| crystal | symmetry | method | remark | result |
|---|---|---|---|---|
| SrV2TeO8 | No. 12 | r2SCAN | - | hydrostatic pressure coefficient of the energy gap -60.9 meV/GPa; theoretical derivative of the band gap with respect to ln V 2.53 eV; theoretical aV (lowest direct gap) 0.90 eV; B 41.6 GPa |
| Sr3CaMn3TiO12 | No. 28 | r²SCAN+U | - | hydrostatic pressure coefficient of the energy gap 24.8 meV/GPa; theoretical derivative of the band gap with respect to ln V -4.64 eV; d(log moment)/d(log volume) 0.48; B 187 GPa |
| PtCrSnO6 | P42nm | r2SCAN | - | hydrostatic pressure coefficient of the energy gap 8.5 meV/GPa; theoretical derivative of the band gap with respect to ln V -1.98 eV; theoretical aV (lowest direct gap) -1.75 eV; d(log moment)/d(log volume) 1.15; B 234 GPa |
| Al2Se2S | No. 44 | r²SCAN+rVV10 | - | hydrostatic pressure coefficient of the energy gap -84.2 meV/GPa; theoretical derivative of the band gap with respect to ln V 2.99 eV; theoretical aV (lowest direct gap) 2.99 eV; B 35.5 GPa |
| C8H6AgN3O2 | P21/c | r²SCAN+rVV10 | - | hydrostatic pressure coefficient of the energy gap -43.2 meV/GPa; theoretical derivative of the band gap with respect to ln V 0.66 eV; theoretical aV (lowest direct gap) 0.66 eV; B 15.4 GPa |
| tetragonal strontium dicarbide | - | r2SCAN | - | hydrostatic pressure coefficient of the energy gap -66.0 meV/GPa; theoretical derivative of the band gap with respect to ln V 3.36 eV; theoretical aV (lowest direct gap) 2.25 eV; B 50.8 GPa |
| Li2TlBiBr6 | No. 148 | r²SCAN+rVV10 | - | hydrostatic pressure coefficient of the energy gap -209 meV/GPa; theoretical derivative of the band gap with respect to ln V 3.29 eV; theoretical aV (lowest direct gap) 2.72 eV; B 15.7 GPa |
| Nd3ReO7 | No. 63 | r2SCAN | 4f levels left out; 4f moments left out | hydrostatic pressure coefficient of the energy gap -0.7 meV/GPa; theoretical derivative of the band gap with respect to ln V 0.10 eV; theoretical aV (lowest direct gap) -0.04 eV; d(log moment)/d(log volume) 0.27; B 139 GPa |